Computed values

With r2SCAN, we obtain for Si: silicon with 3 B, 1 N and 1 H added, and 3 Si removed, in charge state −2, structure 2f280d an energy from the start of -0.41 eV.